With r²SCAN, we obtain for a vacancy of O next to a vacancy of O in monoclinic HfO2 [P21/c] (charge 0, on the O site with 4 Hf at 2.14 to 2.25 Å) (remark: such values missed their lab check) an O 1s ΔBE (initial state, defective minus perfect crystal, 2-atom average at 2.4 Å from the defect center) of 0.08 eV, an O 1s ΔBE (initial state, defective minus perfect crystal, 2-atom average at 2.8 Å from the defect center) of 0.05 eV, an O 1s ΔBE (initial state, defective minus perfect crystal, 2-atom average at 3.0 Å from the defect center) of 0.12 eV, an O 1s ΔBE (initial state, defective minus perfect crystal, 2-atom average at 3.6 Å from the defect center) of 0.00 eV and an O 1s ΔBE (initial state, defective minus perfect crystal, 2-atom average at 3.8 Å from the defect center) of 0.19 eV.

With r²SCAN, we obtain for a F-for-O substitution adjacent to a C-for-Si substitution (FO–CSi) in quartz (SiO2) [P3_221] (charge +1) (remark: such values missed their lab check) an O 1s BE shift vs. defect-free bulk in the initial-state approximation (single atom 3.2 Å from the defect centre, higher-valued of 2 environments at this distance) of 1.05 eV, an initial-state ΔBE(Si 2p) vs. defect-free crystal (single atom at r = 3.2 Å from defect center) of 1.50 eV, an initial-state ΔBE(Si 2p) vs. defect-free crystal (single atom at r = 3.3 Å from defect center) of 1.54 eV, an initial-state ΔBE(O 1s) vs. defect-free crystal (single atom at r = 3.5 Å from defect center) of 0.80 eV, an initial-state ΔBE(O 1s) vs. defect-free crystal (single atom at r = 3.6 Å from defect center) of 1.11 eV and an initial-state ΔBE(O 1s) vs. defect-free crystal (single atom at r = 3.8 Å from defect center) of 0.73 eV.

Calculations on C on Al's site next to C on Al's site in α-Al2O3 [R-3c] (charge +2) with r²SCAN (remark: such values missed their lab check) yield an O 1s ΔBE (initial state, defective minus perfect crystal, 2-atom average at 1.4 Å from the defect center) of 2.76 eV, an O 1s ΔBE (initial state, defective minus perfect crystal, 2-atom average at 2.2 Å from the defect center) of 3.00 eV, an O 1s ΔBE (initial state, defective minus perfect crystal, 2-atom average at 2.8 Å from the defect center) of 2.98 eV, an O 1s ΔBE (initial state, defective minus perfect crystal, 2-atom average at 3.0 Å from the defect center) of -0.36 eV, an O 1s ΔBE (initial state, defective minus perfect crystal, 2-atom average at 3.4 Å from the defect center) of 0.43 eV and an O 1s ΔBE (initial state, defective minus perfect crystal, 2-atom average at 3.9 Å from the defect center) of 0.62 eV.